GGA-PBE predicts that HfZr3S8 in P-43m has an electron band mass of 0.39 m₀. GGA-PBEsol gives BeHgZn6S8 in P3m1, trigonal an electron band mass of 0.20 m₀. LDA gives La2Ag2Hf3O10 in I4/mmm, tetragonal (same cell size and shape as La2Ag2Ti3O10) an electron band mass of 0.63 m₀. LAK predicts that SiGe in R-3m (-0.75% biaxial strain in the (0001) plane) has an electron band mass of 0.28 m₀. revPBE+D3(BJ) gives AlB3N4 in Imm2, orthorhombic (at 0.5 GPa) an electron band mass of 0.63 m₀. PBEsol+D3(BJ) gives GaAl3P3As in Cm, monoclinic (+2% biaxial strain parallel to (001), zero out-of-plane strain) an electron band mass of 0.38 m₀. GGA-PBE gives Cd2V2O7 in Fd-3m, cubic an electron band mass of 0.72 m₀. GGA-PBE predicts that InF3 in Pm-3m, cubic has an electron band mass of 0.41 m₀. GGA-PBEsol predicts that ordered Si0.5Ge2.5N4 in I-4, tetragonal (+0.75% equibiaxial strain in (001)) has an electron band mass of 0.24 m₀. GLLB-SC predicts that ordered In0.25Ga0.75N in Cm, monoclinic (+1% equibiaxial strain in (100)) has an electron band mass of 0.13 m₀. r²SCAN gives Rb2KAlF6 in Fm-3m, cubic an electron band mass of 0.50 m₀. LDA gives Mo2SSe2Te in P3m1 an electron band mass of 0.57 m₀. r²SCAN gives Ta3VN4O4 in Cm, monoclinic (remark: doubtful) an electron band mass of 1.90 m₀. GGA-PBE predicts that LiBiHf2O6 in C2/m (+0.8% biaxial strain in the (001) plane) has an electron band mass of 1.57 m₀. LDA gives a sheet of SnS2 (+1.5% biaxial strain in its plane) an electron band mass of 0.36 m₀. r²SCAN gives BaCaHf2O6 in I-42m, tetragonal (same cell size and shape as SrCaHf2O6) an electron band mass of 1.10 m₀. WC predicts that SrGa2As2 in P21/c, monoclinic has an electron band mass of 0.30 m₀. r²SCAN predicts that Sc5AlN6 in C2/m (remark: doubtful) has an electron band mass of 0.28 m₀. r²SCAN predicts that Ba2TiPbO6 in Amm2, orthorhombic has an electron band mass of 0.48 m₀. r²SCAN predicts that Al2Ga4P3As3 in P1, triclinic (uniaxially strained by -3% along [010], zero transverse strain) has an electron band mass of 0.39 m₀. LDA gives Mg6CdZnO8 in Cmmm, orthorhombic an electron band mass of 0.33 m₀. PBE+D3(BJ) predicts that CdZnSSe in P3m1 has an electron band mass of 0.11 m₀. r²SCAN predicts that Ti2SnO6 in C222, orthorhombic has an electron band mass of 1.38 m₀. GGA-PBEsol predicts that LaLuAl2O6 in I-42m, tetragonal (+2% biaxial strain parallel to (001), zero out-of-plane strain) has an electron band mass of 0.77 m₀. GGA-PBEsol predicts that Li2ScBiS4 in C2/m, monoclinic (remark: doubtful) has an electron band mass of 0.89 m₀. PBE+D3(BJ) predicts that AlGaPAs in Pmc21, orthorhombic (+2.4% [001]/[010] shear strain) has an electron band mass of 0.24 m₀. GGA-PBEsol gives matlockite-type CaFI an electron band mass of 0.59 m₀. rev-vdW-DF2 gives YCl3 in R-3, rhombohedral (at 1 GPa) an electron band mass of 1.53 m₀. r²SCAN predicts that Pb3STe2 in I4/mmm, tetragonal (+0.8% equibiaxial strain in (001)) has an electron band mass of 0.20 m₀. GGA-PBE predicts that YAlTaNbO8 in P2, monoclinic (uniaxial strain ε = +1% along [010]) (remark: doubtful) has an electron band mass of 3.40 m₀. r²SCAN gives Pd3P2S8 in P-3m1, trigonal (-0.5% equibiaxial strain in (0001)) an electron band mass of 1.11 m₀. PBE+D3(BJ) predicts that In3GaS4 in P3m1 has an electron band mass of 0.15 m₀.